First-principles data

When the etch step (*N)2(*NH)Si(NH2) + HF(g) + H2O(g) → (*N)2(*NH)SiF + H2O(g) + NH3(g) (HF replacing NH2, with H2O as the proton's relay) on (0001) surface of β-Si3N4 with 6.0 NH2 nm⁻² and 6.0 NH nm⁻² (1.50 nm² slab cell) is calculated with r²SCAN+rVV10 (remark: not checked against measurements), the E_ads of both molecules together before reaction (negative if bound) is -1.50 eV, the net reaction energy including product desorption, relative to the separated reactants is -1.04 eV, the reaction energy before product desorption, relative to the separated reactants is -1.94 eV and the desorption energy of the two gaseous products together is 0.90 eV.
We ran rev-vdW-DF2//r²SCAN+rVV10 on the etch step (*Si)2(*SiH)Si(NH2) + HF(g) + HF(g) → (*Si)2SiF(NH2) + *SiH2 + HF(g) (HF breaking the Si-Si dimer bond, with a second HF as the proton's relay) on Si(100)-(2×1), with one NH2 and one H on each dimer, and every NH2 on the same side of the row (1.18 nm² cell) (remark: not checked against measurements) and found that its energy of co-adsorption of both molecules prior to reaction (exothermic negative) is -1.64 eV, its energy of the separated products relative to the separated reactants is -1.32 eV, its reaction energy ΔE at the most favourable site found (isolated reactants to isolated products) is -1.40 eV, its energy of the adsorbed products relative to the separated reactants is -1.77 eV and its E_des of the gaseous product is 0.45 eV.
When the etch step (*Ge)SiF3 + HF(g) + H2O(g) → *GeH + H2O(g) + SiF4(g) (HF breaking the last Si-Ge back bond, with H2O as the proton's relay) on Ge(111), with one H on each top Ge atom (1.25 nm² cell) is calculated with HSE06-D3(BJ)//r²SCAN+rVV10 (remark: not checked against measurements), the energy of co-adsorption of both molecules prior to reaction (exothermic negative) is -0.75 eV.
We ran HSE06-D3(BJ)//r²SCAN+rVV10 with a CCSD(T) cluster correction on the etch step (*O)3Si(CH3) + HF(g) + H2O(g) → (*O)2SiF(CH3) + *OH + H2O(g) (HF breaking the Si-O back bond, with H2O as the proton's relay) on Si-CH3-terminated α-cristobalite SiO2(101) at 4.9 groups nm⁻² (A_cell = 1.63 nm²) (remark: not checked against measurements) and found that its energy of co-adsorption of both molecules prior to reaction (exothermic negative) is -0.78 eV, its energy of the separated products relative to the separated reactants is 0.65 eV and its energy of the adsorbed products relative to the separated reactants is 0.51 eV.
When the etch step (*N)(*O)2Si(NH2) + HF(g) + HF(g) → (*O)2SiF(NH2) + *NH + HF(g) (HF breaking the Si-N back bond, with a second HF as the proton's relay) on amorphous Si2N2O terminated with 1.7 NH2, 3.4 OH and 3.4 NH groups per nm² (Si site, starting coordination 2 O (1.63, 1.64 Å) + 2 N (1.71, 1.72 Å), rupture of the 1.72 Å bond, lateral cell area 1.18 nm²) is calculated with HSE06-D3(BJ)//r²SCAN+rVV10 (remark: not checked against measurements; one patch of a glass that a learned potential made; one site of one small amorphous model; the surface is metastable, as it has a lower form), the energy of co-adsorption of both molecules prior to reaction (exothermic negative) is -1.64 eV and the reaction energy ΔE at the most favourable site found (isolated reactants to isolated products) is -0.52 eV.